La₄As₃ (I4̄3d, #220), r2SCAN structure by PBEsol + Boltzmann transport with a constant mean free path (remark: the same calculation in r2SCAN missed its lab check; without dispersion, so weakly bound layers or chains may lie too far apart; the mean Hall coefficient's sign depends on the scattering that is assumed) -> ordinary low-field Hall coefficient RH at 295 K (negative for electrons) -0.985 ×10⁻¹⁰ m³/C
CsCl-type MgRh by RPBE + Boltzmann transport with electron-phonon scattering (remark: the same calculation in r2SCAN missed its lab check on Hall coefficients for a constant mean free path) -> ordinary low-field Hall coefficient RH at 295 K (negative for electrons) 1.12 ×10⁻¹⁰ m³/C, phonon-limited μH(295 K) 22 cm²/Vs
RhSn₂ (Cmce, #64), r2SCAN structure, axes b < c < a by LAK + Boltzmann transport with a constant relaxation time (remark: the same calculation in r2SCAN missed its lab check on Hall coefficients for a constant mean free path; so anisotropic that a polycrystal's value can lie far from the mean) -> ordinary RH at 295 K (H ∥ a, low-field limit, negative if electron-like) -3.01 ×10⁻¹⁰ m³/C, ordinary low-field Hall coefficient RH for B ∥ b at 295 K (negative for electrons) 6.52 ×10⁻¹⁰ m³/C, ordinary Hall coefficient R0 in the low-field limit (T = 295 K, H ∥ c, negative for electrons) 3.32 ×10⁻¹⁰ m³/C, ordinary Hall coefficient R0 in the weak-field limit at 295 K, averaged over directions (negative for electron-like carriers) 2.27 ×10⁻¹⁰ m³/C
Pd₅InP (P4/mmm, #123) by r2SCAN + Boltzmann transport with electron-phonon scattering (remark: this method missed its lab check on Hall coefficients for a constant mean free path) -> ordinary RH at 295 K (H ∥ a, low-field limit, negative if electron-like) 2.07 ×10⁻¹⁰ m³/C, ordinary Hall coefficient R0 in the low-field limit (T = 295 K, H ∥ c, negative for electrons) 6.96 ×10⁻¹⁰ m³/C, ordinary Hall coefficient R0 in the weak-field limit at 295 K, averaged over directions (negative for electron-like carriers) 3.70 ×10⁻¹⁰ m³/C, phonon-limited Hall mobility at 295 K from direction-averaged transport coefficients 29 cm²/Vs
LaSn (Cmcm), r2SCAN structure, axes c < a < b by LAK + Boltzmann transport with a constant mean free path (remark: the same calculation in r2SCAN missed its lab check; so anisotropic that a polycrystal's value can lie far from the mean) -> ordinary RH at 295 K (H ∥ a, low-field limit, negative if electron-like) 0.972 ×10⁻¹⁰ m³/C, ordinary low-field Hall coefficient RH for B ∥ b at 295 K (negative for electrons) 4.77 ×10⁻¹⁰ m³/C, ordinary Hall coefficient R0 in the low-field limit (T = 295 K, H ∥ c, negative for electrons) 5.24 ×10⁻¹⁰ m³/C, ordinary Hall coefficient R0 in the weak-field limit at 295 K, averaged over directions (negative for electron-like carriers) 3.66 ×10⁻¹⁰ m³/C
HfSn₂ (P6₂22, #180), r2SCAN structure by PBEsol + Boltzmann transport with a constant mean free path (remark: the same calculation in r2SCAN missed its lab check; the mean Hall coefficient's sign depends on the scattering that is assumed) -> ordinary RH at 295 K (H ∥ a, low-field limit, negative if electron-like) 1.06 ×10⁻¹⁰ m³/C, ordinary Hall coefficient R0 in the low-field limit (T = 295 K, H ∥ c, negative for electrons) 0.896 ×10⁻¹⁰ m³/C, ordinary Hall coefficient R0 in the weak-field limit at 295 K, averaged over directions (negative for electron-like carriers) 1.00 ×10⁻¹⁰ m³/C
La₄Si₄I₃ (C2/m, #12), r2SCAN structure, axes b < c < a by HSE06 + Boltzmann transport with a constant mean free path (remark: the same calculation in r2SCAN missed its lab check; without dispersion, so weakly bound layers or chains may lie too far apart; may not be converged; so anisotropic that a polycrystal's value can lie far from the mean; numerically unsure, as it hardly conducts in one direction) -> ordinary Hall coefficient R0 in the weak-field limit at 295 K, averaged over directions (negative for electron-like carriers) -1.58 ×10⁻¹⁰ m³/C
CaCdPb (P-62m), r2SCAN structure by HSE06 + Boltzmann transport with a constant mean free path (remark: the same calculation in r2SCAN missed its lab check; a component's sign depends on the scattering that is assumed) -> ordinary RH at 295 K (H ∥ a, low-field limit, negative if electron-like) -24.6 ×10⁻¹⁰ m³/C, ordinary Hall coefficient R0 in the low-field limit (T = 295 K, H ∥ c, negative for electrons) -9.34 ×10⁻¹⁰ m³/C, ordinary Hall coefficient R0 in the weak-field limit at 295 K, averaged over directions (negative for electron-like carriers) -19.5 ×10⁻¹⁰ m³/C